DFT results

interstitial O near the interface of SiO2 on Si(111), 2.9 Å into the amorphous SiO2 from interface 1, bonded to 1 O + 1 Si at charge 0, bonded to 2 Si at charge -2 / HISS (remark: one site in one model; shallow levels aren't counted; includes a wider rearrangement of the stack) / equilibrium charge state at EF = E_VBM of Si 0.00 e / charge state of lowest formation energy at the Si conduction band minimum -2 e
(001) silicon with a Si4O5N2 overlayer, Si dangling bond (backed by three Si, a centre of the Pb family) with added O near the interface, in the silicon, 0.9 Å away from interface 1 / HISS (remark: one site in one model; shallow levels aren't counted; a lower structure may be missing; the passivant also bonds to other atoms; its rebonding leaves an atom further out short of a bond) / equilibrium charge state at EF = E_VBM of Si 1 e / charge state of lowest formation energy at the Si conduction band minimum -1 e